DFT results

1. Mg2Zn3SSe4 in R3m, neutral Mg vacancy (site 2 of 2), 40-atom cell: r2SCAN meta-GGA net magnetic moment of the simulation cell (spin only) 1.987 μ_B, maximum local spin moment 0.318 μ_B
2. (100)-oriented ordered In0.6Al0.4P0.8As0.2 surface in C2, 4.5 Å film: mTASK theoretical lowest direct bandgap 1.975 eV
3. Ca3PtGa3Sn2 in P-62m, (10-10) surface, 6.2 Å film: HSE06 hybrid DFT density of states N(E) averaged over approximately E_F ± 0.2 eV 0.582 states/eV per atom
4. LiH2N in C2/c, nanosheet, 3 layers: MVS orientationally averaged effective hole mass (harmonic average) 1.016 m0
5. Zr3ScS in Pm-3m: AM05 density of states N(E) averaged over approximately E_F ± 0.4 eV 0.917 states/eV per atom
6. (100)-oriented Ga2AuIrLa surface in P4/nmm, 8.6 Å film: vdW-DF-C09 (remark: doubtful: it includes the strain energy of another functional's geometry) surface energy 1.4 J/m^2
7. TlAcSe2 in R-3m: PET-MAD-S 1.6 (machine-learned potential) formation enthalpy -1.6 eV/atom
8. CoTeI in Pmmn, nanosheet, 1 layer: HSE06 hybrid DFT (remark: doubtful: it includes the strain energy of another functional's geometry) formation enthalpy -0.2 eV/atom
9. GaSc2YO in Cmcm: MACE-MPA-0 (machine-learned potential) polycrystalline shear wave velocity 3.367 km/s, elastic-constant Debye temperature T_D 422.8 K
10. In3ZnAsSe4 in P1, Hf atom occupying an In lattice site (site 2 of 3), 1 in 12: GGA-PBEsol (remark: doubtful: the moment doesn't fit the electron count, so bands are partly filled on this k-mesh) net magnetic moment of the simulation cell (spin only) 0.835 μ_B, maximum local spin moment 0.223 μ_B
11. Zn2Pt3Ti2 in R-3m, Al atom occupying a Zn lattice site, 1 in 8: rev-vdW-DF2 density of states N(E) averaged over approximately E_F ± 0.4 eV 0.583 states/eV per atom
12. (010)-oriented ScAsTe surface in Pnma, 7.8 Å film: r2SCAN meta-GGA IP 4.8 eV
13. TaW3Mo4 in Pmmm, neutral Ta vacancy, 32-atom cell: r2SCAN+SOC density of states N(E) averaged over approximately E_F ± 0.4 eV 0.535 states/eV per atom
14. thortveitite-type Sc2Si2O7: r2SCAN meta-GGA theoretical widest band gap in the vicinity of the Fermi level 4.935 eV, theoretical ε(lowest unoccupied) − ε(highest occupied) 4.935 eV
15. USbTe in P4/nmm, neutral Sb-on-Te antisite defect, 24-atom cell, from the pure elements: BEEF-vdW formation energy 1.1 eV
16. Ir2BiO6 in P-31m: SevenNet-0 (machine-learned potential) (remark: not the ground state) volume 13 A^3/atom
17. SbSeO in C2, sheet, 1 layer: HSE06+D3(BJ) theoretical band gap 2.1 eV
18. ordered BaSe0.25Te0.75 in Cmmm: r2SCAN meta-GGA lattice constant a 9.851 angstrom, unit-cell edge length b 13.92 angstrom, unit-cell edge length c 4.919 angstrom, calculated density 4.978 g/cc, average nearest-neighbor distance ⟨d_NN⟩ 3.446 angstrom, average nearest-neighbor distance around Ba (CN = 6) 3.481 angstrom
19. YCo3 in C2/m, neutral N interstitial, 36-atom cell, Y-rich: r2SCAN meta-GGA (remark: doubtful) formation energy -0.4 eV
20. ScPt2 in Fddd, Zn substituting for Pt (next to 6 Pt and 6 Sc), 1 in 16: HSE06 hybrid DFT substitution energy 1.0 eV
21. 4H-SiC in P63mc: r2SCAN50 theoretical widest band gap in the vicinity of the Fermi level 5.801 eV, theoretical ε(lowest unoccupied) − ε(highest occupied) 5.801 eV; vs expt.: band gap = 3.25 eV (4H, 298 K)
22. CrN in I4/mmm, Ti atom occupying a Cr lattice site, 1 in 16: GGA-PBEsol (remark: doubtful: the moment doesn't fit the electron count, so bands are partly filled on this k-mesh) density of states N(E) averaged over approximately E_F ± 0.4 eV 0.418 states/eV per atom, spin polarization near the Fermi level 0.71 %, net magnetic moment of the simulation cell (spin only) 2.995 μ_B, maximum local spin moment 2.107 μ_B
23. Al4CdSbAs3Se in Pm: HSE06 hybrid DFT (remark: doubtful: it includes the strain energy of another functional's geometry) CdAl4As4Se–CdAl4Sb4Se mixing energy (R3m endmembers as reference) 14.53 meV atom⁻¹
24. Sn3Ti2S4Se6 in Cm, nanosheet, 1 layer: rev-vdW-DF2 (remark: doubtful: it includes the strain energy of another functional's geometry) formation enthalpy -0.6 eV/atom
25. GaInZn2MgO6 in Pm: DFT-LDA orientationally averaged effective hole mass (harmonic average) 0.924 m0, MgZn2In2O6–MgZn2Ga2O6 mixing energy (R3m endmembers as reference) 1.428 meV atom⁻¹
26. Au5AgLa2Ca in Amm2: r2SCAN meta-GGA density of states N(E) averaged over approximately E_F ± 0.4 eV 0.591 states/eV per atom, CaLa2Ag6–CaLa2Au6 mixing energy (P6/mmm endmembers as reference) -15.37 meV atom⁻¹
27. Al2NiO4 in I41/amd, Se atom occupying a Ni lattice site, 1 in 4: r2SCAN meta-GGA density of states N(E) averaged over approximately E_F ± 0.4 eV 0.030 states/eV per atom, spin polarization near the Fermi level -62.09 %, net magnetic moment of the simulation cell (spin only) 6 μ_B, maximum local spin moment 1.715 μ_B
28. CaV2O5 in Pmmn, Se substituting for V, 1 in 8: GGA-PBEsol lattice constant a 3.601 angstrom, unit-cell edge length b 11.42 angstrom, unit-cell edge length c 4.866 angstrom, average distance from the dopant site to its nearest neighbor 1.678 angstrom, relative change in volume per atom 2.269 %
29. AlFeMnW in F-43m, neutral vacancy on the Al sublattice, 32-atom cell: HSE06 hybrid DFT density of states N(E) averaged over approximately E_F ± 0.4 eV 0.433 states/eV per atom, spin polarization near the Fermi level -36.95 %, net magnetic moment of the simulation cell (spin only) 39.55 μ_B, maximum local spin moment 3.487 μ_B
30. VLaN2 in P31, P atom occupying a N lattice site, 1 in 18: r2SCAN meta-GGA substitution energy 1.7 eV
31. Rh6LaSi3Sb in P-6m2, neutral vacancy on the Rh sublattice (4-fold site), 33-atom cell, from the pure elements: PET-OMat-S (machine-learned potential) formation energy 1.1 eV
32. NiCo4Fe3B4 in Amm2, Cu atom occupying a Co lattice site (next to 4 B, 2 Co and 9 Fe), 1 in 12: mBEEF (remark: doubtful: it includes the strain energy of another functional's geometry) substitution energy 0.8 eV